Simulation summary

## Ti2Ta2GeSi (space group P4mm, no. 99)
r²SCAN results
density: 9.768 g/cm³
mean distance to the nearest neighbour: 2.611 Å
lattice constant a: 3.613 Å
lattice constant c: 7.272 Å
mean distance from the Ti site to its 8 nearest neighbours: 2.595 Å

## WLiNa2O3F3 (space group R3, no. 146)
r²SCAN results
electron effective mass: 3.20 electron masses

## Al2La2SeS3 (space group Pm, no. 6)
DFT-LDA results
remark: doubtful: it includes the strain energy of another functional's geometry
formation energy: -1.53 eV per atom

## MgTe (space group F-43m, no. 216), +0.8% biaxial strain in the (001) plane
rMGGAC results
calculated band gap: 3.60 eV
experimental value: unstrained MgTe (zincblende, F-43m): band gap 3.4 eV (direct, low temperature)

## Ti3Se (space group R-3c, no. 167)
HSE results
calculated band gap: 0.00 eV

## Zn2Pb2S3Se (space group R3m, no. 160)
B1WC results
calculated band gap: 1.37 eV

## GaInAlBAs4 (space group Pm, no. 6), at 6 GPa
vdW-DF2 results
volume: 22.0 Å³ per atom

## Lu2TeSeH2 (space group P-6m2, no. 187), 1 + 1 superlattice
r2SCAN+D4 results
electron effective mass: 0.24 electron masses